{"formula": "Mg2NiSi", "sg": "P6_3/mmc", "case": "(10-10) face, 7.1 Å thin film", "xc": "hybrid DFT (HSE06)", "density of states within about 0.4 eV of the Fermi level [states/eV per atom]": 0.322}
{"formula": "Ti4MnAu3", "sg": "P4/mmm", "case": "neutral antisite gold on the titanium sublattice (AuTi) (13-fold site), cell size N_atoms = 32", "xc": "DFT (PBEsol)", "density of states within about 0.4 eV of the Fermi level [states/eV per atom]": 0.957, "spin polarisation near the Fermi level [%]": 0.77}
{"formula": "Ni7Cu2", "sg": "P-62m", "xc": "EAM (force field)", "bulk modulus [GPa]": 155}
{"formula": "SnSeTe", "sg": "C2/m", "case": "(100) face, 11.6 Å thin film", "xc": "DFT (PBEsol)", "remark": "doubtful: the cell's symmetry or starting geometry may have kept it from a lower structure", "work function [eV]": 4.9}
{"formula": "ordered SrNiSn0.5Si0.75Ge0.75", "sg": "Cm", "xc": "SevenNet-0 (machine-learned potential)", "transverse speed of sound in a polycrystal [km/s]": 1.871, "elastic Debye temperature [K]": 228.7}
{"formula": "Y2ScZn", "sg": "P4mm", "case": "(110) face, 9.7 Å thin film", "xc": "DFT (r2SCAN)", "work function [eV]": 3.1}
{"formula": "TiNi5As", "sg": "P4/mmm", "case": "neutral Ti vacancy, 28-atom cell, from the pure elements", "xc": "SevenNet-0 (machine-learned potential)", "formation energy [eV]": 3.3}
{"formula": "TiNbMo4Ru2", "sg": "R-3m", "case": "(11-20) face, 11.0 Å thin film", "xc": "HISS", "theoretical band gap [eV]": 0.0}